La3NiPd2Sn3 (P-62m)
functional: DFT (r2SCAN)
mean interband ε2 from 800 to 2500 nm: 33

sodium lithium gold oxide Na2Li3AuO4 (C2/m)
functional: DFT (r2SCAN)
electron density of states mass: 2.0 m_e
effective density of conduction states at 300 K: 7.3e+19 per cm³
distance to the next conduction band: 1.34 eV
hole mass: 3.0 m_e
hole density of states mass: 3.3 m_e
effective density of valence states at 300 K: 1.5e+20 per cm³

copper zirconium sulfide CuZr2S4 (Fd-3m)
functional: DFT (r2SCAN)
permittivity at 633 nm (ε1): 7.9
permittivity at 633 nm (ε2): 11

CoNi2Ir (Pmm2)
functional: DFT (r2SCAN)
mean Bader basin volume (Co): 10.5 Å³
mean Bader basin volume (Ni): 10.4 Å³
mean Bader basin volume (Ir): 15.8 Å³

sodium lithium neptunium fluoride NaLiNpF6 (P-31c)
functional: DFT (r2SCAN)
electron density of states mass: 42 m_e
effective density of conduction states at 300 K: 6.8e+21 per cm³
distance to the next conduction band of its spin: 0.12 eV
hole density of states mass: 36 m_e
effective density of valence states at 300 K: 5.5e+21 per cm³
distance to the next valence band of its spin: 0.04 eV

Ni5Cu2Zn intermetallic (I4/mmm)
functional: DFT (r2SCAN)
volume: 10.9 Å³/atom

Ba3SnGe2O8 (P-3m1)
functional: r2SCAN + SOC
valence spin splitting: 0.00 meV
valence spin splitting coefficient α: 0.00 eV Å
conduction spin splitting: 0.00 meV
conduction spin splitting coefficient α: 0.00 eV Å

Cs2Ti2S9 (R3)
functional: r2SCAN+rVV10
shear modulus: 8.8 GPa
Young's modulus: 22.9 GPa
Poisson ratio: 0.30
density: 3.09 g/cm³
hydrostatic bulk modulus: 17.9 GPa
universal anisotropy index: 2.2

NiCu12Zn3 intermetallic (P4/mmm)
functional: DFT (r2SCAN)
formation energy: -0.05 eV/atom

thallium lead mercury chloride Tl2Pb3HgCl8 (R3m)
functional: r2SCAN+rVV10
mean Bader charge (Tl): 0.77 e
mean Bader charge (Pb): 1.32 e
mean Bader charge (Hg): 0.02 e
mean Bader charge (Cl): -0.69 e

LaYFe10 intermetallic (Pmmm)
functional: DFT (r2SCAN)
plasma frequency: 3.63 eV
rms Fermi velocity: 3.17 ×10⁵ m/s
resistivity times mean free path: 16.3 ×10⁻¹⁶ Ω m²
lowest plasma frequency: 3.41 eV
highest plasma frequency: 3.85 eV
resistivity times mean free path along best axis: 14.5 ×10⁻¹⁶ Ω m²

K4IO6 (R-3c)
functional: DFT (r2SCAN)
states at the Fermi level: 0.52 per eV per atom